electron attachment to an isolated SnCl3(O2CH) molecule with dissociation into neutral SnCl3 and the O2CH⁻ anion by ωB97M-V//ωB97X-D3(BJ) (remark: not checked against measurements) → thermochemical threshold energy at 0 K 0.16 eV
the gas-phase dissociative electron attachment e⁻ + Pt(CO)2(PH3) → Pt(CO)(PH3)⁻ + CO by PBE0-D3(BJ)//ωB97X-D3(BJ) (remark: not checked against measurements) → thermochemical threshold energy at 0 K 0.93 eV
amorphous InGaZnO4 of low density (5.53 g/cm³), Ga atom (neighbours O at 1.81, 1.83 and 1.88 Å; H at 1.65 Å; nearest metal Ga at 3.11 Å; 1.65 Å from the defect) at an O vacancy holding one H (charge +1; as H on metal; the missing O was bonded to 3 In and 1 Ga; nearest metals Ga at 1.9 Å, In at 2.2 Å, In at 2.4 Å, In at 2.6 Å and Zn at 3.3 Å) by LAK on r2SCAN geometries (remark: such values missed their lab check; a learned potential made the glass; includes a lasting rearrangement of the glass) → quadrupole coupling C_Q of ⁷¹Ga -14.7 MHz, field-gradient asymmetry η 0.33
wurtzite Al0.75Sc0.25N with Zr on 6.25% of the cation sites and compensating vacancies on 2.08% of the cation sites, (0001) film at +3% biaxial strain, one quasi-random Al32Sc12Zr3N48 cell by r2SCAN+rVV10 → mean Born effective charge of N (perpendicular to c) -2.76 e, mean Born effective charge of N (along c) -3.10 e